Computed values

At the HISS level, a regular Si-Si bond site in the near-interface region of SiO2 on (001)-oriented Si0.5Ge0.5 pseudomorphically strained to Si (1.4 Å into the Si0.5Ge0.5 from interface 1, at a site bonded to 1 Ge + 1 O + 2 Si) (remark: one site in one model; shallow levels aren't counted) shows a stable charge state for E_F from E_V to E_C in Si0.5Ge0.5 of 0.00 e.
At the HSE06 level, a Si dangling bond (backed by one Ge, one O and one Si) with P in place of the Si near the interface of HfO2/SiO2 on Si0.5Ge0.5(001) strained to Si (Si0.5Ge0.5 side, 0.6 Å from interface 1, i.e. the upper (001) face of Si0.5Ge0.5 meeting SiO2) (remark: one site in one model; shallow levels aren't counted) shows a stable charge state for E_F from E_V to E_C in Si0.5Ge0.5 of 0.00 e.